Within rev-vdW-DF2, SiH₃SiH₂(ads) on Cl-precovered Rh(211) with an Cl areal density of 5.6 × 10^14 cm⁻² (cell cross-section 1.07 nm^2) (remark: a bond is so stretched that an adsorbate may be little more than its pieces; an adsorbed state may be short-lived) is found to have a shortest bond from adsorbate Si to surface Rh of 2.33 Å, a shortest bond from adsorbate H to surface Rh of 1.66 Å, a longest Si-H bond length within the adsorbate of 1.78 Å and a Si-Si bond length within the adsorbate of 2.42 Å.